Computed values

Crystal, Space group, System, experiment, Theory, Remark, E_surf [J/m^2]
MgLa2Y, I-4m2, "(100) surface, 7.4 Å film", -, PBEsol, -, 0.90
Ti5CrRh4 (110), #123, 4.2 Å slab, -, HSE06, doubtful: it includes the strain energy of another functional's geometry, 2.11
RbSrCl2Br, P4/mbm, "(100) surface, 11.4 Å film", -, r²SCAN, -, 0.26
CsCl-type CaHg (110), #221, 7.9 Å slab, -, PBEsol, -, 0.70
In2GaN3, P-3m1, "(10-10) surface, 11.1 Å film", -, SevenNet-0 (machine-learned potential), -, 1.00
alpha-Ti, P63/mmc, "(10-11) surface, 15.4 Å film", Ti (P63/mmc): mean surface energy = 1.7 J/m², HISS, doubtful: it includes the strain energy of another functional's geometry, 2.28
delta-Pd2Al3 (11-20), #164, 6.3 Å slab, -, optB88-vdW, doubtful: it includes the strain energy of another functional's geometry, 1.44
TiNb2Si2 (101), #127, 9.2 Å slab, -, PET-MAD-S 1.6 (machine-learned potential), -, 2.77
TaRu3, P63/mmc, "(0001) surface, 8.7 Å film", -, PBEsol, -, 2.53
Al3PAsSb (110), #20, 11.0 Å slab, -, LDA, doubtful: it includes the strain energy of another functional's geometry, 1.24
MnRh5Cu2 (100), #139, 5.6 Å slab, -, PBEsol, -, 2.57
Mn2CoAl2B2, Cmmm, "(100) surface, 7.1 Å film", -, HSE12s, doubtful: it includes the strain energy of another functional's geometry, -0.01
Co3Ag2Cu2 (100), #107, 5.3 Å slab, -, EAM (force field), -, 1.47
RuNi4Al5 (101), #123, 11.4 Å slab, -, HSE06, doubtful: it includes the strain energy of another functional's geometry, 2.56
Ir5Rh4 (100), #139, 12.1 Å slab, -, HISS, doubtful: it includes the strain energy of another functional's geometry, 2.97
Zn2OS (110), #122, 8.7 Å slab, -, SevenNet-0 (machine-learned potential), -, 0.52